diamond cubic Si, complex formed by a substitutional In dopant and a substitutional In dopant (In(Si)–In(Si)), charge -1, spin 1/2, about D3d symmetry, nucleus: Si with 3 Si at 2.33 to 2.34 Å and 1 In at 2.51 Å, 2.51 Å from the atom with the most spin, mean of 6 alike by r2SCAN on HSE06 geometries → net unpaired spin inside the atomic Voronoi polyhedron 0.030 electrons